Calculated properties

| Formula | Space group | Theory | Result |
|---|---|---|---|
| Cs2HgTe (cesium mercury telluride) | Fm-3m | r2SCAN+rVV10 | volume 43.4 Å³ per atom |
| YPt2Si2 | P4/nmm | DFT-r2SCAN | formation energy -1.17 eV per atom |